Computed values

With DFT-PBEsol, we obtain for a neutral Fe vacancy in Fe$_2$Co$_5$Si [Pbam] (32-atom cell, from the pure elements) a formation energy of 2.09 eV.